Simulation summary

Formula; Space group; Case; Functional; Remark; Result
a-SiCN:H with 39 at.% H (modeled as Si36N22C28H54); -; one NO molecule, most favorable site in one cell, center to nearest glass atom 2.31 Å before insertion, shortest contact after insertion 2.27 Å for N–H; PBE0-D3(BJ) on r2SCAN+rVV10 geometries; "not checked against measurements; the glass is a bond-switching model; the search can miss sites where the gas takes an electron or reacts"; E(host + dissolved gas) − E(host) − E(free gas) -0.19 eV
interstitial Ca in amorphous BN with sp²-hybridized bonding; -; total cell charge 0, mean over cells of the lowest-energy site; r2SCAN; "not checked against measurements; the glass is a bond-switching model; the guest binds to a flaw of the glass in some cells; the glass settled further in some cells"; "E_sol (ref. bulk Ca) -2.46 eV; solution energy referenced to the isolated Ca atom -4.57 eV"
tetragonal CuAl2 (copper dialuminide); I4/mcm, No. 140; Cu-site W (WCu); r2SCAN; not checked against measurements; solution energy of W relative to bulk W and bulk Cu 1.90 eV
TaSi2; P6222; Ni on Si's site; RPBE on r2SCAN geometries; not checked against measurements; solution energy of Ni relative to bulk Ni and bulk Si 0.31 eV